First-principles data

crystal	symmetry	case	functional	calculated band gap [eV]
Al<sub>4</sub>As<sub>8</sub>Ga<sub>3</sub>In	C2, #5	under an applied pressure of 3 GPa	TM	1.14
BInN<sub>2</sub>	P-3m1, #164	-	HISS	0.00
1T-Se<sub>2</sub>V	-	-	DFT (LDA)	0.00
AgBa<sub>2</sub>In<sub>2</sub>O<sub>6</sub>	C2/m, #12	-	WC	0.00